Simulation summary

Task: estimate the DFT-HSE06 result for the (110) surface of BeGeN2 (I-42d) (ending in BeGeN2 over BeGeN2, from the bulk band edges).
Answer: IP 7.02 eV

Q: What does DFT-HSE06 give for the Li(Al)–Ca(Al) complex in 2H-AlN?
A: The binding energy Eb (Ca(Al)[0] + Li(Al)[0] → (Ca(Al)-Li(Al))[0], positive means attraction) is 1.17 eV, the binding energy Eb (Ca(Al)[-] + Li(Al)[-] → (Ca(Al)-Li(Al))[2-], positive means attraction) is -0.02 eV and the binding energy Eb (Ca(Al)[-] + Li(Al)[2-] → (Ca(Al)-Li(Al))[3-], positive means attraction) is -0.86 eV.

Task: estimate the DFT-r2SCAN result for neutral Vac(Co) in LaCo₄B (P6/mmm, no. 191) (site 2c at 1/3 2/3 0, Co-rich).
Answer: formation enthalpy 0.88 eV

Task: estimate the DFT-r2SCAN result for a randomly substituted solid solution of TiIr₁.₅Zn₁.₅ (Pm3̄m, no. 221).
Answer: formation energy from the elements -0.54 eV/atom

Task: estimate the r²SCAN with HSE06 band edges result for La on Sr's site in SrTiN2 (P4/nmm) (in the growth that favours it most) (remark: further charges may be stable; Its formation energy is below zero at every Fermi level, so either the crystal takes up this defect in bulk, or a competing phase that would limit it isn't listed).
Answer: E_f(q = +1, EF = E_VBM) -2.11 eV and E_f(q = 0, EF = E_VBM) -0.16 eV

Task: estimate the r²SCAN+U result for a (100)-oriented surface of trirutile V₂WO₆ (terminated by 3 O over V₂W).
Answer: V magnetic moment (topmost sites, within atomic spheres) 1.36 Bohr magnetons

Task: estimate the r²SCAN+rVV10 result for neutral Vac(Cd) in MgHg₂CdTe₄ (I4̄2m, no. 121) (Cd-rich).
Answer: total magnetic moment change ΔM 0.0 Bohr magnetons

Task: estimate the r²SCAN+rVV10 with HSE06 band edges result for silver-site erbium in tetragonal Ag₂InGaSe₄ (I4̄, #82) (at (0, 0, 0), Wyckoff 2a) (remark: further charges may be stable; 4f levels left out).
Answer: (2+/+) CTL above the VBM 1.14 eV, (2+/+) CTL below the CBM 0.05 eV, (+/0) CTL above the VBM 1.17 eV and (+/0) CTL below the CBM 0.01 eV

Q: What does DFT-HSE06 give for Mg(Li) in Li₃BS₃ (Pnma, no. 62) (site 4c at 0.0 0.25 0.05) (remark: further charges may be stable)?
A: The (+/0) CTL above the VBM is 3.38 eV and the (+/0) CTL below the CBM is 0.76 eV.

Q: What does r²SCAN with HSE06 band edges give for Sn(In) in In₂TeO₆ (P321, no. 150) (site 3f at 0.71 0 0.5, in the growth that favours it most)?
A: The E_f(q = +1, EF = E_VBM) is -2.57 eV and the E_f(q = 0, EF = E_VBM) is 0.49 eV.

Q: What does DFT-HSE06 give for a (130)-oriented surface of CaAlO(BO₃) (Ccc2, no. 37) (terminated by O over O (out of 3 O), CaAl, AlO, O₂B, 2 O (out of 3 O), O and CaB, from the bulk band edges)?
A: The EA is 2.25 eV.

Task: estimate the HSE06 on a learned potential's paths result for Ba diffusion via vacancies in BaSr₃Ti₄O₁₂ (P4/mmm, no. 123) (ion charge: 2, path: the easiest).
Answer: diffusion energy barrier 4.46 eV

Task: estimate the DFT-r2SCAN result for a randomly substituted solid solution of Zr₅Pt₁.₅Ir₁.₅ (P6₃/mcm, no. 193).
Answer: alloy formation energy relative to the end members -3.6 meV atom⁻¹, alloy interaction parameter -0.038 eV per shared site, mass density 10.98 g/cc and relative volume of mixing ΔV_mix/V_Vegard 0.0 %

Task: estimate the r²SCAN+rVV10 result for the (101) surface of Tl3BiCl6 (P42/m) (ending in half a plane of Tl over Cl and Tl).
Answer: computed electronic band gap of the surface 3.11 eV

Q: What does DFT-r2SCAN give for a (001)-oriented surface of SrY₂O₄ (Cmcm, no. 63) (terminated by SrO over O, from the bulk band edges)?
A: The IP is 4.71 eV.

Task: estimate the DFT-r2SCAN result for a (100)-oriented surface of Y₂Mo₃O₁₂ (Pba2, no. 32) (terminated by O (out of 4 O) over O, half a layer of Y₂Mo₂O₂, 3 O (out of 4 O) and O, from the bulk band edges).
Answer: EA 3.86 eV

Q: What does DFT-r2SCAN give for BiNb₃O₉ (P2₁/m, no. 11)?
A: The computed spin-orbit-corrected direct band-gap energy is 2.59 eV.

Task: estimate the r²SCAN+rVV10 with HSE06 band edges result for C(As) in ordered AlSb₀.₂₅As₀.₇₅ (P4̄3m, no. 215).
Answer: (0/-) CTL above the VBM 0.08 eV and (0/-) CTL below the CBM 1.28 eV

Q: What does r²SCAN+rVV10 give for the (112) surface of MgMnSe2 (P-4m2) (ending in MgMnSe2 over MgMnSe2, from the bulk band edges)?
A: The EA is 3.38 eV.

Q: What does DFT-HSE06 give for Cl(O) in Lu₄Zr₃O₁₂ (P1, no. 1) (site 1a at 0.47 0.63 0.18) (remark: further charges may be stable)?
A: The (+/-) CTL above the VBM is 4.92 eV and the (+/-) CTL below the CBM is 1.03 eV.

Task: estimate the DFT-r2SCAN result for a (001)-oriented surface of Gd₂Au₅Al₁₀Si₂ (I4/mmm, no. 139) (terminated by half a layer of Gd over Si and, on the other side, terminated by half a layer of Gd over Au).
Answer: mean surface energy γ 1.39 J m-2 and mean direction-averaged surface stress (tensile positive) 0.8 N/m

Task: estimate the DFT-HSE06 result for a (010)-oriented surface of C₂₂H₂₄CuN₄O₄ (P1̄, no. 2) (terminated by H (out of C₂H) over CH₂, 2 C (out of C₂H) and H, from the bulk band edges).
Answer: EA 2.19 eV

Q: What does DFT-r2SCAN give for a (112)-oriented surface of BaMg₂F₆ (P4/mmm, no. 123) (terminated by Mg over 2 F)?
A: The perpendicular relaxation of the outermost magnesium atoms away from the slab's central plane is -1.98 angstrom.

Q: What does r²SCAN with HSE06 band edges give for C on O's site in delafossite CuAlO2 (R-3m) (in the growth that favours it most)?
A: The E_f(q = +1, EF = E_VBM) is 7.26 eV, the E_f(q = 0, EF = E_VBM) is 7.13 eV, the E_f(q = -1, EF = E_VBM) is 8.97 eV and the E_f(q = -2, EF = E_VBM) is 11.61 eV.